Simulation summary

r2SCAN meta-GGA run on K1 S2 Ti1 [R3m] finished: distance between the nearest titanium and sulfur atoms = 2.51 Å, distance between the nearest potassium and sulfur atoms = 3.08 Å
r2SCAN meta-GGA run on Cs2 Hf1 O12 W3 [C2] finished: electron effective mass along b = 2.2 m_0, me*[100] = 2.7 m_0
r2SCAN meta-GGA run on Ca3CuIn3Ge2 [P-62m] finished: real part of the relative permittivity at 633 nm = 6.3, absorptive part ε2 of the complex permittivity for 633 nm light = 34
HSE06 hybrid DFT run on high-pressure orthorhombic WO2 finished: calculated minimum direct band gap = 1.63 eV, calculated Eg^SOC = 1.55 eV
r2SCAN+rVV10 run on Ge1 Rb4 Se4 [P42/nmc] finished: ab-plane effective electron mass = 0.42 m_0, me*[001] = 0.59 m_0
r2SCAN+rVV10 run on Br1 Cl1 K4 O1 [Cmcm] finished: volume = 29.4 Å^3/atom
r2SCAN meta-GGA run on IrGe2 [Cmce] finished: lightness in the CIE L*a*b* color space = 72, CIELAB a* (+ red, − green) = 4, b* = 2, C*ab = 5
r2SCAN meta-GGA run on Ni2CoSi [P21/m] finished: number of 3d electrons per nickel atom in filled states = 8.9, barycentre of the filled part of the Ni 3d band referenced to the Fermi energy = -2.33 eV, number of 3d electrons per cobalt atom in filled states = 7.9, barycentre of the filled part of the Co 3d band referenced to the Fermi energy = -2.43 eV, number of 3p electrons per silicon atom in filled states = 3.1, barycentre of the filled part of the Si 3p band referenced to the Fermi energy = -5.00 eV